## In4PbBi3 (No. 140), cell and coordinates from the r²SCAN meta-GGA
r2SCAN + Boltzmann transport with a constant mean free path results
remark: this method missed its lab check; without dispersion, so weakly bound layers or chains may lie too far apart; so anisotropic that a polycrystal's value can lie far from the mean
weak-field ordinary Hall coefficient at 295 K with the magnetic field along the a axis: 11.8 ×10⁻¹⁰ m³/C
ordinary Hall coefficient R0 in the low-field limit (T = 295 K, H ∥ c, negative for electrons): 3.45 ×10⁻¹⁰ m³/C
ordinary Hall effect (OHE) coefficient averaged over orientations at 295 K (weak field, negative for electrons): 9.01 ×10⁻¹⁰ m³/C

## LaPdHg (No. 189), cell and coordinates from the r²SCAN meta-GGA
r2SCAN + Boltzmann transport with a constant relaxation time results
remark: this method missed its lab check on Hall coefficients for a constant mean free path
weak-field ordinary Hall coefficient at 295 K with the magnetic field along the a axis: -2.79 ×10⁻¹⁰ m³/C
ordinary Hall coefficient R0 in the low-field limit (T = 295 K, H ∥ c, negative for electrons): -0.185 ×10⁻¹⁰ m³/C
ordinary Hall effect (OHE) coefficient averaged over orientations at 295 K (weak field, negative for electrons): -1.92 ×10⁻¹⁰ m³/C

## Mo2CoB2 (No. 71), r²SCAN geometry, a < b < c setting
HSE06 + Boltzmann transport with a constant relaxation time results
remark: the same calculation in r2SCAN missed its lab check on Hall coefficients for a constant mean free path
weak-field ordinary Hall coefficient at 295 K with the magnetic field along the a axis: 0.660 ×10⁻¹⁰ m³/C
ordinary Hall coefficient for B ∥ b and ωcτ ≪ 1 at 295 K (RH < 0 for electrons): -1.14 ×10⁻¹⁰ m³/C
ordinary Hall coefficient R0 in the low-field limit (T = 295 K, H ∥ c, negative for electrons): 2.54 ×10⁻¹⁰ m³/C
ordinary Hall effect (OHE) coefficient averaged over orientations at 295 K (weak field, negative for electrons): 0.689 ×10⁻¹⁰ m³/C

## fcc metallic lithium, cell and coordinates from the r²SCAN meta-GGA
r2SCAN + Boltzmann transport with a constant relaxation time results
remark: this method missed its lab check on Hall coefficients for a constant mean free path
normal Hall coefficient at 295 K (low field, negative for n-type conduction): -1.23 ×10⁻¹⁰ m³/C

## Ti2Ni-type Hf2Rh, cell and coordinates from the r²SCAN meta-GGA
r2SCAN with spin–orbit coupling + Boltzmann transport with a constant relaxation time results
remark: the same calculation in r2SCAN missed its lab check on Hall coefficients for a constant mean free path; the mean Hall coefficient's sign depends on the scattering that is assumed; may not be converged
normal Hall coefficient at 295 K (low field, negative for n-type conduction): 3.66 ×10⁻¹⁰ m³/C

## Y3Ir (No. 62), r²SCAN geometry, c < a < b setting
r2SCAN with spin–orbit coupling + Boltzmann transport with a constant mean free path results
remark: the same calculation in r2SCAN missed its lab check; a component's sign depends on the scattering that is assumed
weak-field ordinary Hall coefficient at 295 K with the magnetic field along the a axis: 0.665 ×10⁻¹⁰ m³/C
ordinary Hall coefficient for B ∥ b and ωcτ ≪ 1 at 295 K (RH < 0 for electrons): 8.57 ×10⁻¹⁰ m³/C
ordinary Hall coefficient R0 in the low-field limit (T = 295 K, H ∥ c, negative for electrons): -5.10 ×10⁻¹⁰ m³/C
ordinary Hall effect (OHE) coefficient averaged over orientations at 295 K (weak field, negative for electrons): 1.38 ×10⁻¹⁰ m³/C

## A15 V3Co, cell and coordinates from the r²SCAN meta-GGA
r2SCAN + Boltzmann transport with a constant mean free path results
remark: this method missed its lab check
normal Hall coefficient at 295 K (low field, negative for n-type conduction): 1.06 ×10⁻¹⁰ m³/C

## SnMo6Se8 (No. 148), cell and coordinates from the r²SCAN meta-GGA
r2SCAN with spin–orbit coupling + Boltzmann transport with a constant mean free path results
remark: the same calculation in r2SCAN missed its lab check; the mean Hall coefficient's sign depends on the scattering that is assumed
weak-field ordinary Hall coefficient at 295 K with the magnetic field along the a axis: 5.78 ×10⁻¹⁰ m³/C
ordinary Hall coefficient R0 in the low-field limit (T = 295 K, H ∥ c, negative for electrons): -2.87 ×10⁻¹⁰ m³/C
ordinary Hall effect (OHE) coefficient averaged over orientations at 295 K (weak field, negative for electrons): 2.90 ×10⁻¹⁰ m³/C

## BaAl2Si2 (No. 63), r2SCAN-relaxed structure, a < c < b
r2SCAN with spin–orbit coupling + Boltzmann transport with a constant mean free path results
remark: the same calculation in r2SCAN missed its lab check
weak-field ordinary Hall coefficient at 295 K with the magnetic field along the a axis: 0.148 ×10⁻¹⁰ m³/C
ordinary Hall coefficient for B ∥ b and ωcτ ≪ 1 at 295 K (RH < 0 for electrons): -30.2 ×10⁻¹⁰ m³/C
ordinary Hall coefficient R0 in the low-field limit (T = 295 K, H ∥ c, negative for electrons): -6.41 ×10⁻¹⁰ m³/C
ordinary Hall effect (OHE) coefficient averaged over orientations at 295 K (weak field, negative for electrons): -12.2 ×10⁻¹⁰ m³/C

## YRh3 (No. 194), cell and coordinates from the r²SCAN meta-GGA
r2SCAN with spin–orbit coupling + Boltzmann transport with a constant relaxation time results
remark: the same calculation in r2SCAN missed its lab check on Hall coefficients for a constant mean free path
weak-field ordinary Hall coefficient at 295 K with the magnetic field along the a axis: -1.31 ×10⁻¹⁰ m³/C
ordinary Hall coefficient R0 in the low-field limit (T = 295 K, H ∥ c, negative for electrons): 2.26 ×10⁻¹⁰ m³/C
ordinary Hall effect (OHE) coefficient averaged over orientations at 295 K (weak field, negative for electrons): -0.123 ×10⁻¹⁰ m³/C

## B19 Mg0.5Cd0.5, r²SCAN meta-GGA geometry, axes labelled c, a, b from longest to shortest
LAK + Boltzmann transport with a constant mean free path results
remark: the same calculation in r2SCAN missed its lab check
weak-field ordinary Hall coefficient at 295 K with the magnetic field along the a axis: 1.84 ×10⁻¹⁰ m³/C
ordinary Hall coefficient for B ∥ b and ωcτ ≪ 1 at 295 K (RH < 0 for electrons): 1.40 ×10⁻¹⁰ m³/C
ordinary Hall coefficient R0 in the low-field limit (T = 295 K, H ∥ c, negative for electrons): 2.48 ×10⁻¹⁰ m³/C
ordinary Hall effect (OHE) coefficient averaged over orientations at 295 K (weak field, negative for electrons): 1.91 ×10⁻¹⁰ m³/C

## Heusler ScPd2In (No. 225), cell and coordinates from the r²SCAN meta-GGA
LAK + Boltzmann transport with a constant relaxation time results
remark: the same calculation in r2SCAN missed its lab check on Hall coefficients for a constant mean free path; the lattice has imaginary phonons at 295 K in one or more functionals
normal Hall coefficient at 295 K (low field, negative for n-type conduction): 0.324 ×10⁻¹⁰ m³/C

## ScCoB4 (Pbam), r2SCAN structure, axes c < a < b
LAK + Boltzmann transport with a constant relaxation time results
remark: the same calculation in r2SCAN missed its lab check on Hall coefficients for a constant mean free path; the mean Hall coefficient's sign depends on the scattering that is assumed
weak-field ordinary Hall coefficient at 295 K with the magnetic field along the a axis: 2.27 ×10⁻¹⁰ m³/C
ordinary Hall coefficient for B ∥ b and ωcτ ≪ 1 at 295 K (RH < 0 for electrons): 6.25 ×10⁻¹⁰ m³/C
ordinary Hall coefficient R0 in the low-field limit (T = 295 K, H ∥ c, negative for electrons): -4.17 ×10⁻¹⁰ m³/C
ordinary Hall effect (OHE) coefficient averaged over orientations at 295 K (weak field, negative for electrons): 1.45 ×10⁻¹⁰ m³/C

## Li2RhGa (F-43m)
RPBE + Boltzmann transport with electron-phonon scattering results
remark: the same calculation in r2SCAN missed its lab check on Hall coefficients for a constant mean free path
normal Hall coefficient at 295 K (low field, negative for n-type conduction): 0.515 ×10⁻¹⁰ m³/C
phonon-limited μH(295 K): 5.9 cm²/Vs

## LuCuSn (No. 186), cell and coordinates from the r²SCAN meta-GGA
r2SCAN + Boltzmann transport with a constant mean free path results
remark: this method missed its lab check; the mean Hall coefficient's sign depends on the scattering that is assumed; the bands' parts of the mean Hall coefficient nearly cancel, so unequal scattering could change even its sign; so anisotropic that a polycrystal's value can lie far from the mean
weak-field ordinary Hall coefficient at 295 K with the magnetic field along the a axis: -18.0 ×10⁻¹⁰ m³/C
ordinary Hall coefficient R0 in the low-field limit (T = 295 K, H ∥ c, negative for electrons): -0.001 ×10⁻¹⁰ m³/C
ordinary Hall effect (OHE) coefficient averaged over orientations at 295 K (weak field, negative for electrons): -12.0 ×10⁻¹⁰ m³/C

## Ca2Pt2In (No. 15), structure optimized with r2SCAN, axes chosen so that a > c > b
LAK + Boltzmann transport with a constant mean free path results
remark: the same calculation in r2SCAN missed its lab check; the mean Hall coefficient's sign depends on the scattering that is assumed
ordinary Hall effect (OHE) coefficient averaged over orientations at 295 K (weak field, negative for electrons): 3.31 ×10⁻¹⁰ m³/C

## LuPdIn (No. 189), cell and coordinates from the r²SCAN meta-GGA
HSE06 + Boltzmann transport with a constant mean free path results
remark: the same calculation in r2SCAN missed its lab check; the mean Hall coefficient's sign depends on the scattering that is assumed; so anisotropic that a polycrystal's value can lie far from the mean
weak-field ordinary Hall coefficient at 295 K with the magnetic field along the a axis: 0.432 ×10⁻¹⁰ m³/C
ordinary Hall coefficient R0 in the low-field limit (T = 295 K, H ∥ c, negative for electrons): -2.25 ×10⁻¹⁰ m³/C
ordinary Hall effect (OHE) coefficient averaged over orientations at 295 K (weak field, negative for electrons): -0.463 ×10⁻¹⁰ m³/C

## klockmannite copper monoselenide, cell and coordinates from the r²SCAN meta-GGA
HSE06 + Boltzmann transport with a constant mean free path results
remark: the same calculation in r2SCAN missed its lab check; so anisotropic that a polycrystal's value can lie far from the mean
weak-field ordinary Hall coefficient at 295 K with the magnetic field along the a axis: 4.79 ×10⁻¹⁰ m³/C
ordinary Hall coefficient R0 in the low-field limit (T = 295 K, H ∥ c, negative for electrons): 7.82 ×10⁻¹⁰ m³/C
ordinary Hall effect (OHE) coefficient averaged over orientations at 295 K (weak field, negative for electrons): 5.80 ×10⁻¹⁰ m³/C

## CaPd2Ge2 (I4/mmm), r2SCAN structure
LAK + Boltzmann transport with a constant mean free path results
remark: the same calculation in r2SCAN missed its lab check
weak-field ordinary Hall coefficient at 295 K with the magnetic field along the a axis: 0.470 ×10⁻¹⁰ m³/C
ordinary Hall coefficient R0 in the low-field limit (T = 295 K, H ∥ c, negative for electrons): 0.922 ×10⁻¹⁰ m³/C
ordinary Hall effect (OHE) coefficient averaged over orientations at 295 K (weak field, negative for electrons): 0.621 ×10⁻¹⁰ m³/C

## Pt5ZnP (P4/mmm), r2SCAN structure
LAK + Boltzmann transport with a constant mean free path results
remark: the same calculation in r2SCAN missed its lab check
weak-field ordinary Hall coefficient at 295 K with the magnetic field along the a axis: 5.32 ×10⁻¹⁰ m³/C
ordinary Hall coefficient R0 in the low-field limit (T = 295 K, H ∥ c, negative for electrons): 1.85 ×10⁻¹⁰ m³/C
ordinary Hall effect (OHE) coefficient averaged over orientations at 295 K (weak field, negative for electrons): 4.17 ×10⁻¹⁰ m³/C

## Ir3Ge7 (Im-3m), r2SCAN structure
LAK + Boltzmann transport with a constant relaxation time results
remark: the same calculation in r2SCAN missed its lab check on Hall coefficients for a constant mean free path; its Fermi surface is small, so slight doping could change this greatly
normal Hall coefficient at 295 K (low field, negative for n-type conduction): 282 ×10⁻¹⁰ m³/C

## Pt2Ga (No. 51), structure optimized with r2SCAN, axes chosen so that a > c > b
r2SCAN with spin–orbit coupling + Boltzmann transport with a constant mean free path results
remark: the same calculation in r2SCAN missed its lab check
weak-field ordinary Hall coefficient at 295 K with the magnetic field along the a axis: 5.25 ×10⁻¹⁰ m³/C
ordinary Hall coefficient for B ∥ b and ωcτ ≪ 1 at 295 K (RH < 0 for electrons): -9.44 ×10⁻¹⁰ m³/C
ordinary Hall coefficient R0 in the low-field limit (T = 295 K, H ∥ c, negative for electrons): 24.6 ×10⁻¹⁰ m³/C
ordinary Hall effect (OHE) coefficient averaged over orientations at 295 K (weak field, negative for electrons): 6.82 ×10⁻¹⁰ m³/C

## B20 rhodium silicide (No. 198), cell and coordinates from the r²SCAN meta-GGA
r2SCAN + Boltzmann transport with a constant mean free path results
remark: this method missed its lab check; the mean Hall coefficient's sign depends on the scattering that is assumed; the bands' parts of the mean Hall coefficient nearly cancel, so unequal scattering could change even its sign
normal Hall coefficient at 295 K (low field, negative for n-type conduction): 1.62 ×10⁻¹⁰ m³/C

## HfVSi (No. 129), cell and coordinates from the r²SCAN meta-GGA
PBEsol + Boltzmann transport with a constant relaxation time results
remark: the same calculation in r2SCAN missed its lab check on Hall coefficients for a constant mean free path; so anisotropic that a polycrystal's value can lie far from the mean
weak-field ordinary Hall coefficient at 295 K with the magnetic field along the a axis: 3.71 ×10⁻¹⁰ m³/C
ordinary Hall coefficient R0 in the low-field limit (T = 295 K, H ∥ c, negative for electrons): 0.419 ×10⁻¹⁰ m³/C
ordinary Hall effect (OHE) coefficient averaged over orientations at 295 K (weak field, negative for electrons): 2.61 ×10⁻¹⁰ m³/C

## PdBi (P63/mmc), r2SCAN structure
LAK + Boltzmann transport with a constant relaxation time results
remark: the same calculation in r2SCAN missed its lab check on Hall coefficients for a constant mean free path
weak-field ordinary Hall coefficient at 295 K with the magnetic field along the a axis: -0.898 ×10⁻¹⁰ m³/C
ordinary Hall coefficient R0 in the low-field limit (T = 295 K, H ∥ c, negative for electrons): -1.62 ×10⁻¹⁰ m³/C
ordinary Hall effect (OHE) coefficient averaged over orientations at 295 K (weak field, negative for electrons): -1.14 ×10⁻¹⁰ m³/C

## Lu3Pt4 (No. 148), cell and coordinates from the r²SCAN meta-GGA
PBEsol + Boltzmann transport with a constant relaxation time results
remark: the same calculation in r2SCAN missed its lab check on Hall coefficients for a constant mean free path; the mean Hall coefficient's sign depends on the scattering that is assumed
weak-field ordinary Hall coefficient at 295 K with the magnetic field along the a axis: -0.339 ×10⁻¹⁰ m³/C
ordinary Hall coefficient R0 in the low-field limit (T = 295 K, H ∥ c, negative for electrons): -2.47 ×10⁻¹⁰ m³/C
ordinary Hall effect (OHE) coefficient averaged over orientations at 295 K (weak field, negative for electrons): -1.05 ×10⁻¹⁰ m³/C

## Nb2CS2 (No. 166), cell and coordinates from the r²SCAN meta-GGA
r2SCAN with spin–orbit coupling + Boltzmann transport with a constant relaxation time results
remark: the same calculation in r2SCAN missed its lab check on Hall coefficients for a constant mean free path; without dispersion, so weakly bound layers or chains may lie too far apart; the mean Hall coefficient's sign depends on the scattering that is assumed; so anisotropic that a polycrystal's value can lie far from the mean
weak-field ordinary Hall coefficient at 295 K with the magnetic field along the a axis: 1.66 ×10⁻¹⁰ m³/C
ordinary Hall coefficient R0 in the low-field limit (T = 295 K, H ∥ c, negative for electrons): -2.63 ×10⁻¹⁰ m³/C
ordinary Hall effect (OHE) coefficient averaged over orientations at 295 K (weak field, negative for electrons): 0.231 ×10⁻¹⁰ m³/C

## Ti3AuH3 (No. 223), cell and coordinates from the r²SCAN meta-GGA
LAK + Boltzmann transport with a constant relaxation time results
remark: the same calculation in r2SCAN missed its lab check on Hall coefficients for a constant mean free path
normal Hall coefficient at 295 K (low field, negative for n-type conduction): 7.81 ×10⁻¹⁰ m³/C

## Re3B (No. 63), r2SCAN-relaxed structure, a < c < b
r2SCAN + Boltzmann transport with a constant relaxation time results
remark: this method missed its lab check on Hall coefficients for a constant mean free path; so anisotropic that a polycrystal's value can lie far from the mean
weak-field ordinary Hall coefficient at 295 K with the magnetic field along the a axis: -1.63 ×10⁻¹⁰ m³/C
ordinary Hall coefficient for B ∥ b and ωcτ ≪ 1 at 295 K (RH < 0 for electrons): -0.754 ×10⁻¹⁰ m³/C
ordinary Hall coefficient R0 in the low-field limit (T = 295 K, H ∥ c, negative for electrons): -0.808 ×10⁻¹⁰ m³/C
ordinary Hall effect (OHE) coefficient averaged over orientations at 295 K (weak field, negative for electrons): -1.06 ×10⁻¹⁰ m³/C

## RbAu3Ga2 (No. 62), structure optimized with r2SCAN, axes chosen so that a > c > b
LAK + Boltzmann transport with a constant mean free path results
remark: the same calculation in r2SCAN missed its lab check; so anisotropic that a polycrystal's value can lie far from the mean
weak-field ordinary Hall coefficient at 295 K with the magnetic field along the a axis: -15.7 ×10⁻¹⁰ m³/C
ordinary Hall coefficient for B ∥ b and ωcτ ≪ 1 at 295 K (RH < 0 for electrons): 20.2 ×10⁻¹⁰ m³/C
ordinary Hall coefficient R0 in the low-field limit (T = 295 K, H ∥ c, negative for electrons): 9.12 ×10⁻¹⁰ m³/C
ordinary Hall effect (OHE) coefficient averaged over orientations at 295 K (weak field, negative for electrons): 4.53 ×10⁻¹⁰ m³/C

## LiSn (No. 10), r²SCAN meta-GGA geometry, axes labelled c, a, b from longest to shortest
r2SCAN with spin–orbit coupling + Boltzmann transport with a constant relaxation time results
remark: the same calculation in r2SCAN missed its lab check on Hall coefficients for a constant mean free path; so anisotropic that a polycrystal's value can lie far from the mean
ordinary Hall effect (OHE) coefficient averaged over orientations at 295 K (weak field, negative for electrons): 0.639 ×10⁻¹⁰ m³/C

## L10 TiGa, cell and coordinates from the r²SCAN meta-GGA
r2SCAN with spin–orbit coupling + Boltzmann transport with a constant mean free path results
remark: the same calculation in r2SCAN missed its lab check
weak-field ordinary Hall coefficient at 295 K with the magnetic field along the a axis: -0.339 ×10⁻¹⁰ m³/C
ordinary Hall coefficient R0 in the low-field limit (T = 295 K, H ∥ c, negative for electrons): -0.328 ×10⁻¹⁰ m³/C
ordinary Hall effect (OHE) coefficient averaged over orientations at 295 K (weak field, negative for electrons): -0.335 ×10⁻¹⁰ m³/C